Experiment gives NaCrS2 (R-3m) an ordered moment of 2.48 μB (for Cr, powder neutron diffraction). With DFT-PBEsol, we obtain for O3-type sodium chromium disulfide in R-3m a largest on-site spin moment of 2.682 μB.
Calculations on Ni substituting for Mn in CaMnAsBi in I-4m2 (under +3% of biaxial strain in the (001) plane (on the ordered crystal's own axes), 1 in 10) with hybrid DFT (HSE06) yield a largest on-site spin moment of 4.250 μB.